Task: estimate the DFT-PBEsol result for La$_2$N (R$\bar{3}$m).
Answer: cell volume per atom 25 A^3/atom

Task: estimate the DFT (r2SCAN) result for Li$_4$SrAs$_2$ (R$\bar{3}$m).
Answer: cell volume per atom 19 A^3/atom